Computed values

At the PBEsol+SOC level, SrCoSi<sub>6</sub> in No. 123 (lattice fixed to that of SrCoAl<sub>6</sub>) (remark: doubtful: a control may not isolate what it is meant to, or may not be quite as described) shows a N(E) within ~0.2 eV of E<sub>F</sub> of 0.331 states/eV per atom.